DFT results

1. CuAu-type InGaAs2, As on the Ga site, ordered alloy, lowest-energy configuration for each charge state: DFT (r2SCAN) (remark: not checked against measurements) V_rel (q = +1, EF = VBM) 10.3 Å³, relaxation volume (charge state +1, electron reservoir at the CBM) 25.7 Å³, rate of change of the formation energy with equibiaxial tensile strain in (001), charge +1, Fermi level at the top of the valence band -83 meV/%, dE_f/dε under uniaxial stress ∥ [100] (tetragonal setting, tensile ε > 0, charge state +1, EF = E_VBM) -41 meV/%
2. ruthenium monoaluminide (RuAl) in Pm-3m, S at an interstitial site: DFT (r2SCAN) point-defect relaxation volume from a 216-site supercell calculation 21.1 Å³, nearest defect atom–Al distance 2.10 angstrom, Q_Bader(S), defect atom -1.29 e
3. gold (Au) in Fm-3m, Ge on a lattice site: DFT (r2SCAN) point-defect relaxation volume from a 216-site supercell calculation 0.7 Å³, nearest defect atom–Au distance 2.91 angstrom, Q_Bader(Ge), defect atom 0.50 e
4. gallium mononitride (GaN), Ti at an interstitial site, in the most stable geometry along its diffusion pathway: DFT-PBEsol (remark: not checked against measurements) V_rel (q = +3, EF = VBM) 17.0 Å³, relaxation volume (charge state +3, electron reservoir at the CBM) 33.8 Å³
5. Ru2Al3 in I4/mmm, Co atom occupying a Ru lattice site: DFT (r2SCAN) point-defect relaxation volume from a 245-site supercell calculation -3.4 Å³, nearest defect atom–Al distance 2.48 angstrom, Q_Bader(Co), defect atom -1.76 e
6. baddeleyite-type hafnium(IV) oxide, N at an interstitial site, in the most stable geometry along its diffusion pathway: hybrid DFT (HSE06) (remark: not checked against measurements) V_rel (q = +3, EF = VBM) 8.3 Å³, relaxation volume (charge state +3, electron reservoir at the CBM) 8.5 Å³
7. wolfram (W) in Im-3m, Ga on a lattice site: DFT (r2SCAN) point-defect relaxation volume from a 216-site supercell calculation -1.4 Å³, nearest defect atom–W distance 2.77 angstrom, Q_Bader(Ga), defect atom -0.03 e
8. alpha-aluminum(III) oxide, complex of a Be atom occupying an Al lattice site and a vacancy on the Al sublattice, in the most stable geometry along its diffusion pathway: DFT-PBEsol (remark: the pair may not be bound; a rival form or path lies close; not checked against measurements) V_rel (q = -4, EF = VBM) 6.9 Å³, relaxation volume (charge state -4, electron reservoir at the CBM) -25.9 Å³
9. zircon (ZrSiO4), vacancy on the Zr sublattice, global-minimum configuration found for each charge state: DD-r2SCAN (remark: not checked against measurements) V_rel (q = -2, EF = VBM) 6.7 Å³, relaxation volume (charge state -2, electron reservoir at the CBM) -1.9 Å³, rate of change of the formation energy with equibiaxial tensile strain in (001), charge -2, Fermi level at the top of the valence band -66 meV/%, dE_f/dε for uniaxial stress ∥ [100] (ε > 0 in tension, q = -2, EF = E_VBM, min. over orientations) -96 meV/%, maximum strain derivative of the defect formation energy over orientations, uniaxial tension along [100], charge state -2, Fermi level at the VBM 33 meV/%
10. elemental silicon (Si), As on a lattice site, global-minimum configuration found for each charge state: hybrid DFT (HSE06) V_rel (q = +1, EF = VBM) 2.3 Å³, relaxation volume (charge state +1, electron reservoir at the CBM) -0.5 Å³, rate of change of the formation energy with equibiaxial tensile strain in (001), charge +1, Fermi level at the top of the valence band -18 meV/%, strain coefficient of the formation energy for uniaxial stress along [110], tension positive, charge state q = +1, EF = VBM -8 meV/%
11. indium gallium zinc oxide (InGaZnO4) in P2/m, P atom occupying an O lattice site, cation-ordered structure, lowest-energy configuration for each charge state: hybrid DFT (HSE06) (remark: not checked against measurements) V_rel (q = -1, EF = VBM) 17.1 Å³, relaxation volume (charge state -1, electron reservoir at the CBM) 13.4 Å³, rate of change of the formation energy with equibiaxial tensile strain in (001), charge -1, Fermi level at the top of the valence band -166 meV/%, strain coefficient of the formation energy for uniaxial stress along [100], tension positive, charge state q = -1, EF = VBM -52 meV/%
12. aluminium (Al), Zr on a lattice site: DFT-PBEsol (remark: this method missed its lab check) V_rel 7.4 Å³, slope of the defect formation energy versus biaxial strain in the (111) plane (tensile positive) -42 meV/%, formation energy change per unit tensile strain under [100] uniaxial stress -11 meV/%